crystal & symmetry & functional & remark & mixing energy relative to ZnGaNO and ZnGaNS in the Pmc21 structure [meV atom⁻¹] \\
\hline
Zn2Ga2N2SO & Pm & PBEsol+D3(BJ) & doubtful: it includes the strain energy of another functional's geometry & 64.91 \\